DFT results

* alpha-rubidium azide: r2SCAN meta-GGA lattice constant a 6.306 Å, cell parameter along the c axis 7.453 Å [lab value: a = 6.36 Å (I, tetragonal, 298 K)]
* YIn3Ir4O14 in R-3m: SevenNet-l3i5 (machine-learned potential) Hill shear modulus 79.14 GPa, Young's modulus (Voigt–Reuss–Hill average) 207.9 GPa, maximum zone-centre phonon frequency ω_max of the modelled cell 681.3 cm-1, energy relative to the composition-weighted average of Y2Ir2O7 and In2Ir2O7 in their Fd-3m forms 3.372 meV/atom, Poisson's ratio (Hill) 0.314, speed of sound (longitudinal, polycrystalline) 5.673 km/s
* NiAgAl3 in R3m: MACE-MPA-0 (machine-learned potential) (remark: without LO-TO splitting) highest optical phonon frequency at Γ 296 cm-1
* CuPd6Co4Fe in No. 25: MACE-MPA-0 (machine-learned potential) θD^el 389.4 K
* Cu2Ni7 (10-10) in No. 189, 17.6 Å slab: BEEF-vdW E_vac − EF 5.13 eV
* SnGeSi4 in Pm: r2SCAN+rVV10 calculated energy gap between occupied and unoccupied states 0.110 eV
* BaLaAlS4 in P21/m, Sn substituting for Al, 1 in 4: MS1 net spin magnetization integrated over the cell 0.999 μB, largest on-site spin moment 0.208 μB
* InZnSr4 in No. 123: SevenNet-0 (machine-learned potential) elastic constant C44 4.82 GPa, Poisson's ratio (Hill) 0.307, speed of sound (longitudinal, polycrystalline) 2.636 km/s, transverse sound velocity vt of the polycrystalline aggregate 1.391 km/s, θD^el 135.4 K
* Cr2MnTeO8 (010) in No. 65, 9.6 Å slab: HSE06 hybrid DFT (remark: not the ground state; doubtful) EA 6.92 eV
* CuAu I: optB88-vdW near-Fermi-level density of states (DOS, window half-width ≈ 0.4 eV) 0.292 states/eV per atom
* Ti2FePt2CuAl2 in P-4m2, neutral Cu-on-Fe antisite, 32-atom cell: r2SCAN meta-GGA near-Fermi-level density of states (DOS, window half-width ≈ 0.4 eV) 0.462 states/eV per atom, degree of spin polarisation around EF 8.14 %, net spin magnetization integrated over the cell 5.282 μB, largest on-site spin moment 2.136 μB
* Ga3Ni4Mg (10-10) in No. 166, 5.9 Å slab: HSE06 hybrid DFT calculated VBM–CBM gap 0.00 eV
* Hf2N (dihafnium nitride) in No. 58: r2SCAN+SOC near-Fermi-level density of states (DOS, window half-width ≈ 0.4 eV) 0.420 states/eV per atom
* Sc5Si3 in No. 193, Y incorporated on the Sc sublattice (15-fold site), 1 of 30 replaced: r2SCAN meta-GGA near-Fermi-level density of states (DOS, window half-width ≈ 0.4 eV) 0.606 states/eV per atom
* Mo2W2Ta in No. 166: r2SCAN+D3(BJ)-ATM near-Fermi-level density of states (DOS, window half-width ≈ 0.4 eV) 0.429 states/eV per atom
* Ag2BaGeSeS3 in No. 8: r2SCAN meta-GGA formation enthalpy -0.91 eV per atom
* AgCa2N (110) in No. 63, 10.4 Å slab: optB88-vdW E_vac − EF 2.59 eV
* CaCl2 (calcium chloride) in No. 136, (101) surface plane, 3.5 Å slab: r2SCAN meta-GGA calculated VBM–CBM gap 5.18 eV [lab value: bulk CaCl2 (Pnnm): band gap = 10.5 eV (single crystal, XPS and quantum yield)]
* ZnTi2O (001) in No. 63, 6.2 Å slab: DFT (PBEsol) near-Fermi-level density of states (DOS, window half-width ≈ 0.2 eV) 0.849 states/eV per atom
* InAuHf (110) in No. 139, 4.8 Å slab: HSE06 hybrid DFT (remark: doubtful: it includes the strain energy of another functional's geometry) surface energy γ 1.22 J m-2
* FrAsSe3 (100) in No. 4, 4.9 Å slab: DFT (PBEsol) surface energy γ 0.31 J m-2
* Tl2FrCl3 (100) in No. 139, 7.0 Å slab: DFT (PBEsol) surface energy γ 0.19 J m-2
* CrLi2O2F in No. 164, neutral missing F atom, supercell size: 24 atoms, reference: pure elements: HSE06 hybrid DFT (remark: not the ground state) formation energy 7.09 eV
* Ga9Ir2Y3 in No. 12: HSE12s near-Fermi-level density of states (DOS, window half-width ≈ 0.4 eV) 0.206 states/eV per atom
* La2GeI2 in R-3m, sheet, 2 layers: HISS calculated smallest valence-to-conduction band gap at the same k-point 0.943 eV, hole effective mass mh* harmonically averaged over directions 0.599 m₀
* Mg2HgZn2Te5 in Imm2, neutral Te vacancy (next to 2 Hg and 2 Zn), 30-atom cell, from the pure elements: DFT-LDA (remark: doubtful: it includes the strain energy of another functional's geometry) formation energy 2.21 eV
* ZnAuFe (110) in No. 129, 8.3 Å slab: HSE06 hybrid DFT calculated VBM–CBM gap 0.00 eV
* Al10Cu2Pt3 in No. 12, neutral native Al interstitial, supercell size: 45 atoms, reference: pure elements: DFT (PBEsol) (remark: doubtful) formation energy 0.01 eV
* Co2Si (dicobalt silicide) in No. 62: DFT-LDA (remark: doubtful: it includes the strain energy of another functional's geometry) formation enthalpy -0.59 eV per atom [lab value: formation enthalpy = -27.6 kcal/mol (298 K, listed as formation energy)]
* cotunnite HfO2 in Pnma, (010) surface, 4.9 Å film: SevenNet-0 (machine-learned potential) surface energy γ 0.72 J m-2
* Ni16Rh3IrW4 in No. 215: DFT (PBEsol) formation enthalpy -0.11 eV per atom
* GaAl6P3As4 in C2/m, Be substituting for Al (next to 5 As and 1 P), 1 in 18: r2SCAN meta-GGA near-Fermi-level density of states (DOS, window half-width ≈ 0.4 eV) 0.347 states/eV per atom